First-principles data

cubic Cu (space group Fm-3m, #225), substitutional Ge on the Cu site at the (111) intrinsic stacking fault by r²SCAN -> germanium Bader net charge at the nearest site to the fault plane -0.05 e, shortest interatomic distance from Ge at the site adjacent to the fault plane (closest site) 2.548 Å, Bader charge on Ge in the bulk-like region far from the fault -0.04 e, Ge nearest-neighbour distance far from the fault plane 2.548 Å, relaxation volume Ω_rel in the bulk-like region distant from the fault 3.6 Å^3